Within HSE06 ΔSCF on r²SCAN+rVV10 geometries, a C atom (in a molecule with no bond to the surface; bonded to 2 H and 2 C; one of 2 alike) of intact adsorbed tricarbonyl(1,3-cyclohexadiene)ruthenium on hydroxylated α-Al₂O₃(0001) surface with 15.3 bridging OH groups per nm² (coverage 0.73 per nm²) (remark: not checked against measurements) is found to have a core-level C 1s binding-energy shift (relative to C bonded to 2 H and 2 C in gaseous Ru(chd)(CO)3) of -0.79 eV.
Within PBEsol ΔSCF on r²SCAN+rVV10 geometries, a C atom (in a molecule with no bond to the surface; bonded to 3 H and C; one of 6 alike) of intact adsorbed Mo(NtBu)2(NMe2)2 on α-cristobalite SiO₂(101) with OSiMe3 and OH coverages of 2.4 and 2.4 nm⁻² (coverage 0.61 per nm²) (remark: not checked against measurements; one of several forms of this termination) is found to have a core-level C 1s binding-energy shift (relative to C bonded to 3 H and C in gaseous Mo(NtBu)2(NMe2)2) of -0.63 eV.
A C atom (bonded to 4 F) of intact adsorbed CF4 on F-terminated monoclinic HfO₂(001) (7.6 bridging F/nm²) (coverage 0.95 per nm²) was studied in HSE06 ΔSCF on r²SCAN+rVV10 geometries (remark: not checked against measurements; one of several forms of this termination; the surface is metastable, as it has a lower form), where its C 1s CLS relative to C coordinated to 4 F in an isolated CF₄ molecule equals -0.28 eV.